Simulation summary

DFT-HSE06 predicts that a random alloy of Cu2ZnSn0.25Ge0.75S4 (I-4) has an energy gap to the conduction band edge at the zone-boundary point k = (0.5, 0.5, 0) of 1.95 eV.
r2SCAN+U predicts that a (0 1 -1) slab of BaCr2(P2O7)2 (P-1, no. 2) (top layer O (out of CrO), then Cr (out of CrO) and O) has a magnetization integrated within the sphere around each topmost Cr atom of 2.30 Bohr magnetons.
DFT-HSE06 predicts that a (0001) slab of Nd2TeS2 (P-3m1, no. 164) (top layer S, then Nd, from the bulk band edges) (remark: 4f levels left out) has an electron affinity χ of 3.8 eV.
r2SCAN+rVV10 predicts that a (0 1 0) slab of As2S3O12 (P21/c, no. 14) (top layer O (out of AsO3), then SO (out of SO4), O (out of SO3), AsO2 (out of AsO3), a half-occupied layer of As2O2, O (out of AsO3), SO, SO2 (out of SO3), 3 O (out of SO4), SO4, SO3, SO, AsO2 (out of AsO3) and As2O2, from the bulk band edges) has an electron affinity χ of 3.4 eV.
DFT-HSE06 gives a Tb-on-Cu antisite defect in Tb$_{3}$CuSiSe$_{7}$ (P6$_{3}$) (remark: 4f levels left out) an ε(+/2+) − Ev of 2.05 eV and an Ec − ε(+/2+) of 0.31 eV.
DFT-HSE06 predicts that a (0 1 0) slab of InTeS (P21/c, no. 14) (top layer a half-occupied layer of S, then InTe, from the bulk band edges) has an electron affinity χ of 4.7 eV.
r2SCAN with HSE06 band edges gives Sb on Ge's site in Ba2MgGe2O7 (P-421m) a ZPL for capture of a valence-band hole (initial charge state 0) of 3.35 eV, a reorganisation energy λ for hole capture by a centre of charge 0 of 1.60 eV, an average phonon energy ⟨ħω⟩ for hole trapping at a defect of charge 0 of 52 meV, a S (Huang–Rhys, lower bound) for h⁺ capture at q = 0 of 31.0, a crossing-point barrier for nonradiative multiphonon hole capture by the center in charge state 0 of 0.48 eV and a peak emission energy Eem for hole capture at charge 0 (if radiative) of 1.75 eV.
DFT-r2SCAN predicts that the (110) surface of Ir2NiSi (I4/mcm) (ending in Ir over Ir2Si2) has a work function Φ of 4.3 eV.
DFT-r2SCAN gives a random solid solution of Cd0.75Mg0.25SiAs2 (I-42d, no. 122) a formation energy per atom of -0.3 eV per atom.
DFT-r2SCAN predicts that a (10-11) slab of CaNi2Si (P63/mmc, no. 194) (top layer a half-occupied layer of Si, then Ni) has a work function Φ of 4.0 eV.
r2SCAN with HSE06 band edges gives H_i in LaV3O9 (P21/m, no. 11) an ε(0/+) − Ev of 2.44 eV and an Ec − ε(0/+) of 1.76 eV.
DFT-r2SCAN predicts that a dilute As solute in RuO2 (P42/mnm) (remark: it replaces Ru; with a chemical potential of -1.38 eV for the replaced atom) has a solution energy E_sol (elemental solute reference) of -1.62 eV.
r2SCAN+U gives a (1 0 0) slab of Ni2Ge3O8 (C2/m, no. 12) (top layer Ni, then 2 O) a surface energy of 0.7 J/m².
DFT-r2SCAN gives the (110) surface of Ba2FeNi2N2 (Cmce) (ending in BaNi over N) a scalar surface stress ½ Tr f (positive if tensile) of 0.6 N/m.
DFT-r2SCAN gives the (111) surface of B2 PdCu (Pm-3m) (ending in half a plane of Pd over Cu) a scalar surface stress ½ Tr f (positive if tensile) of 1.3 N/m.
r2SCAN+rVV10 with HSE06 band edges predicts that Br_I in PtI3 (C2/c, no. 15) (site 8f at 0.13 0.43 0.14, in equilibrium with the phases into which the crystal would decompose) has a formation energy at the VBM for charge state 0 of 0.65 eV.